{"formula": "the gas-phase dissociative ionization e⁻ + InMe2(tBu) → InMe2⁺ + tBu + 2 e⁻", "xc": "PBE0-D3(BJ)//ωB97X-D3(BJ)", "remark": "not checked against measurements", "thermodynamic threshold energy at 0 K [eV]": 7.82}